Q: What does transition-state theory on r2SCAN+rVV10 give for the reaction [C2H3O2]* + Hf(NEtMe)4 → NEtMe* + [C2H3O2]Hf(NEtMe)3 (Hf(NEtMe)4 = tetrakis(ethylmethylamido)hafnium) at a full inhibitor layer of acetic acid (bound by AcOH + NH2* → C2H3O2* + NH3; 4.3 per nm²) on amorphous Si3N4 surface with 4.3 NH2 nm⁻² and 4.3 NH nm⁻² (1.16 nm² supercell, gas pressure 10 Pa) (remark: not checked against measurements; crowded by its periodic images; from a constrained structure, not a true saddle; its edge-sharing tetrahedra may be unusually reactive; one patch of a glass that a learned potential made; the slab has a lower form; with estimated vibrations)?
A: The common logarithm of the net per-site reaction rate in s⁻¹ at 150 °C, competition from other reactions ignored is -28.0, the common logarithm of the net per-site reaction rate in s⁻¹ at 250 °C, competition from other reactions ignored is -23.9 and the common logarithm of the net per-site reaction rate in s⁻¹ at 350 °C, competition from other reactions ignored is -21.2.

Task: estimate the r²SCAN result for an In atom (bonded to 5 O; 3.07 Å from the defect) at interstitial H (charge -1; as H on metal; nearest metals In at 1.8 Å, In at 2.0 Å, Ga at 3.0 Å, Ga at 3.0 Å and In at 3.1 Å) in InGaZnO4 (amorphous) (remark: not checked against measurements; a learned potential made the glass; usually not the lowest form at this charge; includes a lasting rearrangement of the glass; without the cell's charged background, about 0.2 eV higher per unit of positive charge; with the core hole its sign may differ).
Answer: In 1s binding energy shift without final-state effects, relative to the In average in the defect-free film -0.01 eV and In 1s BE shift (initial state only, same atom, defective minus pristine) -0.08 eV

Task: estimate the ωB97M-V//PBE0-D3(BJ) result for gaseous Cu(acac)2 (acac: acetylacetonate).
Answer: ground-state multiplicity 2

Q: What does DD-PBE0 give for interstitial H in amorphous Ga-Zn oxide (Ga:Zn = 2:1) (mean over samples) (remark: a learned potential made the glass; not checked against measurements)?
A: The E_CBM − ε(+1/-1) for the lowest-energy site at each q (hydride only at q = -1) is 0.35 eV and the (+1/-1) charge transition level below the conduction band minimum, between the most stable site of each charge state is 0.44 eV.

Task: estimate the rev-vdW-DF2 result for the band of the bend of OH bonded to two Hf (the lower in wavenumber of 2 such; one mode per cell) at the reacting site after the step O-H* + O-HfCl3* → (O)2HfCl2* + HCl (earlier: HfCl4 binds at O-H and loses Cl as HCl) on hydroxylated monoclinic HfO2(-111), with 2.3 terminal OH and 2.3 bridging OH per nm² (1.3 nm² cell) (remark: such values missed their lab check in r2SCAN+rVV10; the product may have lower forms).
Answer: harmonic normal-mode frequency 914 cm⁻¹

Task: estimate the r2SCAN + a Boltzmann size-effect model result for L12 ZrIr3 (Pm-3m) (single-crystalline, (111) top surface, in-plane current with I ⟂ [10-1], specularity parameter p = 0 at all surfaces) (remark: not checked against measurements; its bulk resistivity comes from a calculation that missed its lab check).
Answer: line resistivity at 295 K (5 nm CD, aspect ratio 1) 26.1 μΩ cm, line resistivity at 295 K (10 nm CD, aspect ratio 1) 17.7 μΩ cm and line resistivity at 295 K (20 nm CD, aspect ratio 1) 13.4 μΩ cm

Q: What does r2SCAN+rVV10 give for the reaction Zn(HCOO)2* + 2 H* (on O) → Zn vacancy holding 2 H + Zn(HCOO)2(g) at a top Zn atom (originally bonded to 3 O) on clean (10-10)-oriented slab of wurtzite ZnO (lateral cell area of 1.34 nm²) (remark: not checked against measurements; a state may be metastable)?
A: The ΔE_des of the etch product is 3.81 eV.

Task: estimate the ωB97M-V//ωB97X-D3(BJ) result for the gas-phase dissociative ionization e⁻ + Mo(NtBu)2(OH) → Mo(NtBu)2 + OH⁺ + 2 e⁻ (remark: not checked against measurements; a ground state's spin is unsure).
Answer: thermochemical threshold E_th(0 K) 17.80 eV

Task: estimate the ωB97M-V//r2SCAN+rVV10 result for GaEt3 adsorbed on Si(100)-(2×1), with one NH2 and one H on each dimer, and every NH2 on the same side of the row (coverage 0.85 per nm², intact) (remark: not checked against measurements).
Answer: adsorption energy (negative if bound) -1.16 eV

Q: What does HSE give for the yttrium rhodium silicide YRh2Si2 (I4/mmm) (remark: not checked against measurements)?
A: The ballistic conductance per unit area across the (001) plane is 0.563 ×10¹⁵ S/m², the ballistic conductance per unit area across the (100) plane is 0.402 ×10¹⁵ S/m², the ballistic conductance per unit area across the (110) plane is 0.386 ×10¹⁵ S/m², the ballistic conductance per unit area across the (101) plane is 0.426 ×10¹⁵ S/m², the ballistic conductance per unit area across the (111) plane is 0.410 ×10¹⁵ S/m² and the ballistic conductance per area, mean over all planes is 0.457 ×10¹⁵ S/m².

Task: estimate the HSE result for a Si₂Ge≡Si• centre near the interface of SiO2 on Si0.5Ge0.5(001) pseudomorphically strained to Si (depth in Si0.5Ge0.5 = 0.8 Å, relative to interface 2) (remark: one site in one model; one charge is only metastable; this method failed its lab check on Si and SiC).
Answer: defect transition level (+1/0) above E_V of Si0.5Ge0.5 -0.44 eV, (+1/0) charge transition level below the CBM of Si0.5Ge0.5 1.17 eV, E(+1/0) − E_V, with E_V of amorphous SiO2 4.24 eV and energy from the +1/0 transition level up to the amorphous SiO2 CBM 3.23 eV

Q: What does r²SCAN give for the Σ83 (119)[1-10] symmetric tilt grain boundary in rock-salt HfN (remark: not checked against measurements)?
A: The bulk work of separation W_sep for the same planes as the GB is 3.69 J m⁻².

Task: estimate the LAK on r2SCAN geometries result for an In atom (neighbours O at 2.09, 2.13, 2.16, 2.17 and 2.29 Å; nearest metal Zn at 3.00 Å; 2.59 Å from the defect) at an O vacancy (charge +1; the missing O was bonded to 1 In and 3 Zn; nearest metals Zn at 1.8 Å, Zn at 2.0 Å, Zn at 2.4 Å, In at 2.6 Å and Zn at 3.1 Å) in amorphous indium zinc oxide with an atomic In:Zn ratio of 1:3 (remark: not checked against measurements; a learned potential made the glass; it may ionize in a larger cell; the isotropic part lacks core polarization; this form is never the stable one in HSE06).
Answer: ¹¹⁵In isotropic hyperfine coupling constant 56.0 MHz, A_min(¹¹⁵In) (hyperfine principal value of smallest magnitude) 53.0 MHz, intermediate-magnitude principal value of the ¹¹⁵In hyperfine tensor 53.0 MHz and largest-magnitude principal value of the ¹¹⁵In hyperfine tensor 62.0 MHz

Q: What does r2SCAN+rVV10 give for one Cr atom on defect-free freestanding single-layer 1T-HfSe2 (adsorption site, 48-atom periodic sheet)?
A: The E_HOMO vs. vacuum level on the side with the atom is -4.80 eV and the E_LUMO − E_vac (atom side) is -4.71 eV.

Task: estimate the r2SCAN with semicore states result for an O atom (bonded to 4 In at 2.20 to 2.36 Å) in amorphous oxide with a metal composition of In:Ga:Zn = 2:1:2 (defect-free quenched configuration #3) (remark: such values missed their lab check; a learned potential made the glass).
Answer: ¹⁷O quadrupolar coupling constant C_Q -2.44 MHz

Task: estimate the r2SCAN on r2SCAN+rVV10 geometries result for an N atom (bonded to 2 C and Si, and to Ta of the surface; one of 2 alike) of intact adsorbed SiMe2(NMe2)2 on bare cubic TaN(100), distorted (coverage 0.65 per nm²) (remark: the thin slab distorts; the surface is metastable, as it has a lower form; partly dissociated, with a bond stretched by over 18%; the hole is probably overscreened in this small cell).
Answer: Bader charge of N with the core hole (hole charge included) -1.24 e and ΔN_Bader of the adsorbate (core-hole state minus ground state, overestimates charge transfer) 0.43